Calculated properties

A15 Zr3Au by PBE => mean density of states in a window of roughly ±0.4 eV centred on EF 1.003 states/eV per atom
A15 Nb3Al by PBEsol => mean density of states in a window of roughly ±0.4 eV centred on EF 1.251 states/eV per atom